Simulation summary

When AsBa2F(0001) (space group R-3m) is calculated with HSE06, as a correction to r2SCAN+rVV10, the ionization energy (HSE06) is 2.64 eV and the electron affinity χ of the lowest-energy surface calculated with HSE06 is 1.01 eV.